Compound	Space group	Theory	Formation energy [eV per atom]
LuYSb2	P4/mmm	r2SCAN+rVV10	-1.3